The (111) surface of Sc6In2O in Fm-3m (5.1 Å film) was studied in r²SCAN, where its work function φ equals 4.0 eV.
VO2(100) in I4/m, No. 87 (slab thickness = 10.0 Å) was studied in SOGGA, where its total magnetic moment per atom equals 0.3 μB per atom.
A neutral iron vacancy defect (site 1 of 3) in Fe5Co6Ga in Immm, No. 71 (24-atom supercell, elemental reference states) was studied in r²SCAN, where its defect formation enthalpy ΔH_f equals 3.2 eV.
Within HSE06, a neutral Br vacancy (site 3 of 4) in MoBr3 in Pmmn (32-atom cell) (remark: doubtful) is found to have a calculated largest energy gap near the Fermi level of 1.763 eV.
Within r²SCAN, TiPd3Zn2 in P4/mmm, No. 123 is found to have a formation energy of -0.6 eV per atom.
Within MACE-MPA-0+D3(BJ) (machine-learned potential), Bi5SbTe9 in Cm, No. 8 is found to have a mean atomic volume of 34 A^3/atom.
Within GGA-PBEsol, a platinum substitutional on aluminum in CsCl-type PdAl (on 1 of 16 sublattice sites) (remark: doubtful) is found to have a ΔE_sub of 0.6 eV.
InAl2As3 in Pmn21 was studied in PET-OMat-S (machine-learned potential) (remark: without LO-TO splitting), where its highest phonon wavenumber at q = 0 (without LO–TO splitting) equals 355 1/cm.
A barium substitutional on calcium in CaY3 in P6_3/mmc, No. 194 (on 1 of 6 sublattice sites) was studied in r2SCAN+SOC (remark: doubtful: it includes the strain energy of another functional's geometry), where its ΔE_sub equals 0.4 eV.
The (110) surface of PuBi in Fm-3m (13.4 Å film) was studied in LDA (remark: not the ground state; doubtful: it includes the strain energy of another functional's geometry), where its surface energy per unit area equals 1.1 J/m^2.
Within r²SCAN, neutral antisite tellurium on the sulfur sublattice (site 6 of 6) in Hf3Zr2S6Te4 in P1, No. 1 (calculated in a cell of 30 atoms) is found to have a N(E) within ~0.4 eV of E_F of 0.189 states/eV per atom.
Within HISS+SOC, the (101) surface of Ba3Lu2O6 in I4/mmm (4.2 Å film) (remark: doubtful: it includes the strain energy of another functional's geometry) is found to have a surface energy per unit area of 0.7 J/m^2.